DFT results

When GaNi₅P (P4/mmm, no. 123) is calculated with r2SCAN, the ⟨q_Bader⟩(Ni) is -0.02 e, the ⟨q_Bader⟩(Ga) is 0.45 e and the ⟨q_Bader⟩(P) is -0.34 e.